{"compound": "reaction Mo(acac)* → Mo(CH3C(O)CC(CH3)O)* + H* on Mo(110)", "system": "acac: acetylacetonate", "method": "RPBE//rev-vdW-DF2", "activation barrier from the adsorbed reactant [eV]": 0.54}
{"compound": "Pt(001)/P4mm-PbTiO3(001)/Pt(001) junction in short circuit", "system": "17 cation planes thick, ending in PbO, at -3% biaxial strain, fcc Pt strained to fit the film, abrupt single-domain model, at the interface that the polarization points toward", "method": "r2SCAN+rVV10", "remark": "not checked against measurements", "distance from the film's outermost cations to the electrode's first plane [Å]": 2.72, "buckling of the electrode's first plane [Å]": 0.18, "Bader charge of the nearer half of the electrode [e/nm²]": -2.50, "mean Bader charge of the film's outermost O [e]": -1.16, "greatest height of the film's O beyond its outermost cations [Å]": -0.67}
{"compound": "SiO2 on (001)-oriented Si0.75Ge0.25 strained to match the silicon lattice", "system": "Ge atom (bonded to 3 Si at 2.37 to 2.42 Å and 1 Ge at 2.38 Å; 3.9 Å from the defect's centre; 4.9 Å into the Si0.75Ge0.25 from the interface) at a Si vacancy (charge -2; 4.8 Å into the Si0.75Ge0.25 from the interface) in a stack", "method": "r2SCAN ΔSCF on HSE06 geometries", "remark": "atoms' shifts narrowly missed their lab check; one small model of the interface; the alloy is an ordered stand-in", "core-level Ge 2p binding-energy shift (relative to the same atom without the defect) [eV]": -0.95}
{"compound": "Rh", "space_group": "Fm-3m", "system": "Re on Rh's site next to a vacancy of Rh, in the lowest form on its migration path", "method": "PBEsol", "remark": "a rival form or path lies close; this method missed its lab check", "relaxation volume [Å³]": -3.9}
{"compound": "H2O* + O* → 2 OH* on the W(110) surface", "method": "optB88-vdW//rev-vdW-DF2", "remark": "not checked against measurements", "reaction energy (each species adsorbed separately) [eV]": -0.03}
{"compound": "clean Co(0001)", "system": "tricarbonyl(trimethylenemethane)ruthenium adsorbed on a full inhibitor layer of butanethiol (bound by BuSH → C4H9S* + ½ H2; 6.1 per nm²), less one molecule per cell,, 1.47 nm² cell", "method": "r2SCAN+rVV10", "shortest distance from the molecule's O to an inhibitor's C [Å]": 2.97, "height of the precursor's Ru above the undisturbed layer's top heavy atom [Å]": 2.3, "net Bader charge of the adsorbed molecule [e]": -0.01}
{"compound": "non-crystalline In–Ga–Zn oxide with [In]:[Ga]:[Zn] = 3:1:2", "system": "O atom (neighbours Zn at 1.94 Å (which has 4 O), In at 2.08 Å (5 O), In at 2.13 Å (5 O); 2.63 Å from the defect) at an O vacancy holding two H (charge 0; as two H on metals; the missing O was bonded to 4 In; nearest metals In at 1.9 Å, In at 2.2 Å, In at 2.4 Å, In at 2.4 Å and Ga at 3.4 Å)", "method": "r2SCAN", "remark": "such values missed their lab check; a learned potential made the glass", "quadrupole coupling C_Q of ¹⁷O [MHz]": 5.41, "field-gradient asymmetry η": 0.36}
{"compound": "elementary step Mo(HI)(NH)* → Mo(NH)* + HI* on the Mo/N termination of β-Mo2N(001)", "method": "rev-vdW-DF2", "remark": "this method puts whole depositions too far uphill; the program warned about an electronic state", "reaction energy (each species adsorbed separately) [eV]": 0.16}
{"compound": "gaseous SeCl4", "system": "name: selenium tetrachloride", "method": "binary-encounter-Bethe (BEB) theory on Hartree-Fock orbitals with an ωB97M-V threshold", "remark": "not checked against measurements", "electron-impact ionization rate coefficient (Maxwellian electrons, kT = 2 eV) [m³/s]": 2.6e-16, "electron-impact ionization rate coefficient (Maxwellian electrons, kT = 3 eV) [m³/s]": 2.6e-15, "electron-impact ionization rate coefficient (Maxwellian electrons, kT = 5 eV) [m³/s]": 1.9e-14, "electron-impact ionization rate coefficient (Maxwellian electrons, kT = 10 eV) [m³/s]": 1.1e-13}
{"compound": "CCC adsorbed on Al/Rh-terminated RhAl(110)", "method": "rev-vdW-DF2", "net Bader charge on the adsorbate [e]": -1.74, "work function change on adsorption (one adsorbate per 1.01 nm²) [eV]": 0.16, "highest harmonic wavenumber of the adsorbate [cm-1]": 1499}
{"compound": "single gas-phase pair of neutral H and Mn atoms", "system": "lowest electronic state found, spin-unrestricted", "method": "scalar-relativistic MP2", "remark": "less sure, as one determinant describes the pair poorly; unlike r2SCAN's", "net number of unpaired spins (1.3 Å apart)": 6}
{"compound": "splitting of surface-bound AlH(N(CH3)3) into surface-bound AlH and N(CH3)3 fragments on the Al-terminated (110) face of Al3Ti", "method": "harmonic transition-state theory on r2SCAN+rVV10//rev-vdW-DF2", "remark": "the same calculation in rev-vdW-DF2 missed its lab check on barriers", "log10 of the forward rate constant in s⁻¹ (200 °C)": 6.7, "log10 of the forward rate constant in s⁻¹ (300 °C)": 7.9, "log10 of the forward rate constant in s⁻¹ (400 °C)": 8.8, "log10 of the backward rate constant in s⁻¹ (300 °C, per site at unit coverages)": 7.4}
{"compound": "non-crystalline In–Ga–Zn oxide with [In]:[Ga]:[Zn] = 2:1:2", "system": "In atom (bonded to 6 O at 2.11 to 2.23 Å), defect-free, quenched sample 2", "method": "r2SCAN with semicore states", "remark": "such values missed their lab check, which had only other elements; a learned potential made the glass", "quadrupole coupling C_Q of ¹¹⁵In [MHz]": 134}
{"compound": "reaction Me-amd* + O* → CH3NC(CH3)NCH2* + OH* on Ir(111)", "system": "Me-amd: N,N'-dimethylacetamidinate", "method": "RPBE//rev-vdW-DF2", "remark": "not checked against measurements", "reaction energy (each species adsorbed separately) [eV]": 0.09}
{"compound": "oxygen loss from adsorbed MoOCl3 (MoOCl3* → MoCl3* + O*) on the Mo/Si-terminated (110) slab of tetragonal MoSi2", "method": "r2SCAN+rVV10//rev-vdW-DF2", "remark": "this method puts whole depositions too far uphill", "reaction energy (each species adsorbed separately) [eV]": 0.01}
{"compound": "amorphous InGaZnO4 generated with a cooling rate of 270 K/ps", "system": "O atom (bonded to 1 In and 3 Zn at 1.95 to 2.12 Å), defect-free, quenched sample 7", "method": "HSE06 on r2SCAN geometries", "remark": "such values missed their lab check; a learned potential made the glass", "quadrupole coupling C_Q of ¹⁷O [MHz]": 3.91}
{"compound": "Si(100)-(2×1), with one Cl on each dimer atom", "system": "etch step Cl2(g) → Cl (held as an anion, near the surface but with no covalent bond to it) + Cl (on the site's own Si and its neighbour Si), with the surface's Si-Si parted (the first reaction of Cl2 near the Si-Si back bond of (*Si)2(*SiCl)SiCl), 1.18 nm² cell", "method": "r2SCAN+rVV10", "remark": "this method missed its lab check on barriers; another bond may react more easily", "activation barrier (from the adsorbed state) [eV]": 0.64, "transition-state energy (relative to the separated reactants) [eV]": 0.46, "reverse barrier [eV]": 0.73, "overall barrier (largest rise from any state to a later one) [eV]": 0.64}
{"compound": "hexagonal La2O3", "system": "La vacancy (V_La), charge 0, spin 1/2, about C1 symmetry, nucleus: La with 8 O at 2.32 to 2.91 Å, 2.84 Å from the atom with the most spin", "method": "HSE06", "remark": "a lower, rearranged state exists; the state is in doubt; the isotropic part lacks core polarization", "isotropic ¹³⁹La hyperfine coupling a [MHz]": -16.5, "axial ¹³⁹La hyperfine coupling b (A∥ = a + 2b) [MHz]": -2.70}
{"compound": "rock-salt HfN Σ17 (223)[1-10] symmetric tilt grain boundary", "method": "PBEsol", "remark": "not checked against measurements; a lower structure may exist; may depend on the cell's size", "grain boundary energy [J/m²]": 1.978}
{"compound": "interstitial O at the Σ3 (112)[1-10] symmetric tilt grain boundary in L12 Al3Sc", "system": "one solute atom per 1.64 nm²", "method": "r2SCAN", "remark": "not checked against measurements; the host has moments that may be an artifact; the cut leaves faces that lie above the crystal's plain ones", "Rice-Wang change in the work of separation per solute atom (negative if embrittling) (solute at its most stable site on either fracture surface) [eV]": -0.38, "change in the work of separation per area (solute at its most stable site on either fracture surface) [J/m²]": -0.04, "free-surface segregation energy from an interstitial site in bulk Al3Sc (negative if bound) (solute at its most stable site on either fracture surface) [eV]": -1.59}
{"compound": "β-Si3N4 (0001) surface with NH2 and NH densities of 6.0 and 6.0 nm⁻², respectively", "system": "reaction Ru(chd)(CO)3 → Ru(chd)(CO)2* + CO (neutral ligand's displacement; chd = 1,3-cyclohexadiene), 1.50 nm² cell", "method": "ωB97M-V//r2SCAN+rVV10", "remark": "not checked against measurements; a lower path may exist", "activation barrier (from the adsorbed state) [eV]": 1.54, "transition-state energy (relative to the separated reactants) [eV]": 0.91, "reverse barrier (from the adsorbed products) [eV]": 0.77, "overall barrier (largest rise from any state to a later one, desorption included) [eV]": 1.54}
{"compound": "gaseous SbCl2(SH)", "system": "name: dichloro(sulfanyl)antimony", "method": "ωB97M-V without VV10//ωB97X-D3(BJ)", "remark": "not checked against measurements", "mean static electronic polarizability [Å³]": 13.6}
{"compound": "non-crystalline In–Ga–Zn oxide with [In]:[Ga]:[Zn] = 2:1:1", "system": "H atom (neighbours In at 1.74 Å (which has 4 O); nearest O at 2.84 and 2.90 Å) at an O vacancy holding one H (charge +1; as H on metal; the missing O was bonded to 1 In and 2 Ga; nearest metals In at 1.9 Å, Ga at 2.4 Å, Ga at 2.7 Å, Zn at 3.2 Å and Zn at 3.3 Å)", "method": "LAK on r2SCAN geometries", "remark": "such values missed their lab check, which had only other elements; a learned potential made the glass", "quadrupole coupling C_Q of ²H [MHz]": 0.067, "field-gradient asymmetry η": 0.10}
{"compound": "aqueous species Zn(CH4N2O)(H2O)5²⁺", "system": "octahedral, singlet, ligand bound by 1 carbonyl O; ligand, in any protonation state: urea", "method": "B3LYP-D4/C-PCM with 12 explicit outer waters", "mean bond length from Zn to the ligand's carbonyl O [Å]": 2.143, "mean bond length from Zn to water [Å]": 2.142, "number of hydrogen bonds donated to the outer waters": 10, "number of hydrogen bonds accepted from the outer waters": 5}